RaI2Br2 in P1 | GGA-PBEsol | directional harmonic mean hole mass ⟨1/mh*⟩⁻¹: 1.820 m₀
Ba4As2Se in Fd-3m | r²SCAN+D3(BJ) | calculated E_gap: 1.31 eV
ordered Ba0.5Sr0.25Ca0.25 in P4mm, Mg incorporated on the Ba sublattice (next to 8 Ba, 4 Ca and 2 Sr), 1 in 16 | r²SCAN+SOC | electronic density of states near the Fermi level (within about 0.4 eV): 1.341 states/eV per atom
Al5Co4Ir(110) in P4/mmm, 8.1 Å film | BEEF-vdW (remark: doubtful) | electronic density of states near the Fermi level (within about 0.2 eV): 0.671 states/eV per atom
PdAu2Cu2Zn2, (001) film, about 12 Å thick (on the ordered crystal's own axes), with In for the outermost Au | r²SCAN | electronic density of states near the Fermi level (within about 0.2 eV): 0.344 states/eV per atom
Bi3GaAl2Cd3Te3 in Cm | AM05 (remark: doubtful: it includes the strain energy of another functional's geometry) | E_f: -0.15 eV atom⁻¹
Nb2GaC MAX phase in P63/mmc, Sc substituting for Nb, 1 in 16 | r²SCAN | electronic density of states near the Fermi level (within about 0.4 eV): 0.369 states/eV per atom
ordered Mg0.5Hg0.5Te in C2/c | r²SCAN | unit-cell edge length a: 7.552 Å | unit-cell parameter b: 5.015 Å | unit-cell parameter c: 14.16 Å | lattice angle β of the conventional cell: 99.33 degrees
Pt5MoV4 in P4/mmm | r²SCAN | cell volume per atom: 14.2 Å^3/atom
Pd6La2B(0001) in P-3m1, 15.9 Å film | GAM | electronic density of states near the Fermi level (within about 0.2 eV): 0.393 states/eV per atom
CaPtP in P-6m2, (11-20) surface, 10.0 Å film | GGA-PBEsol (remark: doubtful) | electronic density of states near the Fermi level (within about 0.2 eV): 0.365 states/eV per atom
AuCu in I41/amd | HSE | electronic density of states near the Fermi level (within about 0.2 eV): 0.234 states/eV per atom | average Fermi velocity: 13.53 10⁵ m/s
Ti6CN2 in P4_2/mnm, O incorporated on the N sublattice, 1 in 8 | MACE-MPA-0 (machine-learned potential) | substitution energy E_sub: -1.78 eV
Sn2SrCs2S4 in C2/m | GGA-PBEsol | cell volume per atom: 31.1 Å^3/atom
Cu2Pt(10-10) in P-3m1, 6.9 Å film | r²SCAN | specific surface energy: 1.89 J/m²
BiIn2Se3S in C2/m | GGA-PBEsol (remark: doubtful: the cell and its end members may not have kept one structure) | energy of mixing ΔE_mix (reference states: In2BiS4 and In2BiSe4, both in space group Imma): 4.529 meV per atom
Nb6Mg3O11 in P-3m1, Br incorporated on the O sublattice (next to 1 Mg and 3 Nb), 1 in 22 | r²SCAN+D3(BJ)-ATM | calculated max. energy gap near EF: 0.515 eV | calculated E_gap (HOMO-LUMO): 0.000 eV
ordered W0.6875Mo0.3125 in Pm, neutral Mo vacancy (site 3 of 4), 32-atom cell, W-rich | HSE (remark: doubtful: it includes the strain energy of another functional's geometry) | E_form: 4.12 eV
NbInO4 in Pnc2, neutral In on the Nb site, 24-atom cell | GGA-PBEsol | M_tot per cell: 2 Bohr magnetons | highest spin moment of any atom: 0.351 Bohr magnetons
rock-salt AmP(110), 11.9 Å film | HISS (remark: doubtful) | electron work function: 3.31 eV
Ga2AlCuIr4 in Amm2 | PET-OMAD-S (machine-learned potential) | cell volume per atom: 13.3 Å^3/atom
MgIr2Sn2, (10-10) film, about 12 Å thick (on the ordered crystal's own axes), with Co for the outermost Ir | HSE (remark: doubtful) | electron work function: 4.37 eV
MgSc4PdCu2 in R-3m, In substituting for Pd, 1 in 4 | SevenNet-l3i5 (machine-learned potential) | substitution energy E_sub: 1.29 eV
ThCaI6 in C2/m, nanosheet, 2 layers | r²SCAN+D3(BJ) | electron affinity (EA): 3.53 eV